## monoclinic Y₃Co₂Sn₃ (C2/m), -2.25% biaxial strain in the (001) plane
DFT-PBEsol results
V/N: 20.9 Å3/atom

## Mg4ZnCdO6 (C2), +1% uniaxial strain along [010]
DFT-r2SCAN results
harmonic average of the effective mass of holes over crystal directions: 0.957 m_0
E(ε) − E(0): 0.744 meV per atom
axial stress under uniaxial loading (tensile positive): 2.514 GPa